First-principles data

WC gives MgZnO2 (space group No. 129) a V/N of 10 Å³ per atom.
DFT-PBEsol gives Cd3Be3Se5Te (space group P3m1) a V/N of 23 Å³ per atom.
MS-PBEl predicts that W2CoIr3 (space group R-3m) (on the lattice of Nb2CoIr3) has a net spin moment of 0.3 μB/atom.
DFT-PBEsol predicts that CaNiC (space group No. 131) (constrained to the CaNiN lattice) (remark: without LO-TO splitting) has a top zone-centre optical mode of 929 1/cm.
DFT-r2SCAN gives SrMgPdGe2 (space group No. 119) (strained +4.5% in shear between [100] and [001]) a density of states N(E) averaged over approximately EF ± 0.2 eV of 0.307 states/eV per atom, a ΔE vs. the undeformed cell of 6.804 meV per atom and a σ_shear of 2.307 GPa.
r2SCAN-L predicts that InAlAsSb (space group No. 25) (under 0.5 GPa) has a V/N of 28 Å³ per atom.
DFT (LDA) gives MnCoAl (space group No. 129) a V/N of 11 Å³ per atom.
PET-MAD-S 1.6 (machine-learned potential) predicts that Zr3GeO8 (space group No. 121) ((110) biaxial strain, ε = -2%) has a ΔE vs. the undeformed cell of 10.50 meV per atom and a direction-averaged in-plane stress σip (positive for tension) of -7.993 GPa.
r2SCAN+D3(BJ) predicts that SiSbSe3 (space group No. 148) has a V/N of 26 Å³ per atom.
DFT-PBEsol gives PbSc2SnO6 (space group No. 146) a softest optical mode frequency at q = 0 (negative if unstable) of 81.68 1/cm.
DFT-r2SCAN gives MgSn5 (space group Cmmm) (remark: without LO-TO splitting) a top zone-centre optical mode of 146 1/cm.
LAK predicts that CuBiO4 (space group No. 82) has a calculated energy gap of 0.6 eV.
DFT (LDA) gives Cs5AuS2Se (space group No. 123) an average electron effective mass of 0.43 m_e.
DFT-r2SCAN predicts that Li3Ti3Ir3Sn2Si (space group No. 44) has a static dielectric constant ε0 of 30.
DFT-r2SCAN gives CdZn3Se3Te (space group No. 156) (remark: doubtful) a lattice thermal conductivity κL along c at 300 K of 5.453 W/m-K.
DFT-HSE06 predicts that InScAu2Si2 (space group P-6m2) has a bulk modulus of 105 GPa.